Simulation summary

According to r2SCAN, Co2HfSi in Cmcm has a nearest-neighbour Co–Si distance of 2.32 Å and a nearest-neighbour Hf–Si distance of 2.74 Å.

According to r2SCAN, La3Cu4Si4 in Immm has a nearest-neighbour Cu–Si distance of 2.37 Å and a nearest-neighbour La–Cu distance of 3.12 Å.

According to r2SCAN, Ti6CN in C2/m has a nearest-neighbour Ti–N distance of 2.04 Å and a nearest-neighbour Ti–C distance of 2.07 Å.

At the r²SCAN+rVV10 level, Br6IrKRb2 in No. 225 shows a nearest-neighbour Ir–Br distance of 2.48 Å, a nearest-neighbour K–Br distance of 3.01 Å and a nearest-neighbour Rb–Br distance of 3.89 Å.